CuTiZr4 in No. 123 by DFT-PBEsol (remark: without LO-TO splitting) => top optical phonon 215 cm-1